When Cm2SnI2 (space group P-3m1, no. 164) is calculated with r2SCAN+rVV10, the nearest neighbours (Cm–Sn) is 3.10 Å and the nearest neighbours (Cm–I) is 3.23 Å.
When Th5AsS4 (space group Immm) is calculated with r2SCAN meta-GGA, the nearest neighbours (Th–S) is 2.86 Å and the nearest neighbours (Th–As) is 2.89 Å.
We ran r2SCAN meta-GGA on Au9Cu2Pd (space group P4/mmm, no. 123) and found that its nearest neighbours (Cu–Au) is 2.81 Å, its nearest neighbours (Au–Au) is 2.83 Å and its nearest neighbours (Pd–Au) is 2.86 Å.
We ran r2SCAN meta-GGA on La4PdAg (space group P4/mcc) and found that its nearest neighbours (La–Pd) is 3.15 Å and its nearest neighbours (Ag–Ag) is 3.28 Å.
When Zr3Ga4 (space group Cmcm) is calculated with r2SCAN meta-GGA, the nearest neighbours (Ga–Ga) is 2.46 Å and the nearest neighbours (Zr–Ga) is 2.74 Å.
When RbS3SnY (space group Pnma, no. 62) is calculated with r2SCAN+rVV10, the nearest neighbours (Sn–S) is 2.51 Å, the nearest neighbours (Y–S) is 2.68 Å and the nearest neighbours (Rb–S) is 3.32 Å.
We ran r2SCAN+rVV10 on C14H4Br10 (space group P-1, no. 2) and found that its nearest neighbours (C–H) is 1.09 Å, its nearest neighbours (C–C) is 1.40 Å and its nearest neighbours (C–Br) is 1.88 Å.
We ran r2SCAN+rVV10 on C15H13N3O5 (space group P-1, no. 2) and found that its nearest neighbours (C–C) is 1.38 Å.
We ran r2SCAN meta-GGA on O6WY2 (space group P4_2/mnm, no. 136) and found that its nearest neighbours (W–O) is 1.93 Å and its nearest neighbours (Y–O) is 2.23 Å.
When C4H4N4O2Zn (space group P2_1/c, no. 14) is calculated with r2SCAN+rVV10, the nearest neighbours (C–H) is 1.09 Å, the nearest neighbours (C–O) is 1.26 Å, the nearest neighbours (N–N) is 1.29 Å, the nearest neighbours (C–N) is 1.33 Å and the nearest neighbours (Zn–N) is 1.98 Å.
When C9H5Cl3N2O (space group P2_1/c, no. 14) is calculated with r2SCAN+rVV10, the nearest neighbours (C–H) is 1.08 Å, the nearest neighbours (C–N) is 1.29 Å, the nearest neighbours (C–O) is 1.34 Å, the nearest neighbours (C–C) is 1.38 Å and the nearest neighbours (C–Cl) is 1.73 Å.
When CaMg30AlO32 (space group P4/mmm) is calculated with r2SCAN meta-GGA, the nearest neighbours (Al–O) is 1.92 Å, the nearest neighbours (Mg–O) is 2.02 Å and the nearest neighbours (Ca–O) is 2.22 Å.
We ran r2SCAN+U on CaMnO6SrTi (space group P4mm, no. 99) and found that its nearest neighbours (Mn–O) is 1.86 Å, its nearest neighbours (Ti–O) is 1.90 Å, its nearest neighbours (Ca–O) is 2.59 Å and its nearest neighbours (Sr–O) is 2.71 Å.
When BaK2O5Os (space group Immm, no. 71) is calculated with r2SCAN meta-GGA, the nearest neighbours (Os–O) is 1.91 Å, the nearest neighbours (K–O) is 2.70 Å and the nearest neighbours (Ba–O) is 2.84 Å.
When Y2Mg3UN6 (space group C2/m) is calculated with r2SCAN meta-GGA, the nearest neighbours (U–N) is 2.18 Å, the nearest neighbours (Mg–N) is 2.30 Å and the nearest neighbours (Y–N) is 2.36 Å.
We ran r2SCAN+rVV10 on MoS4Te2W2 (space group P-6m2, no. 187) and found that its nearest neighbours (W–S) is 2.43 Å and its nearest neighbours (Mo–Te) is 2.68 Å.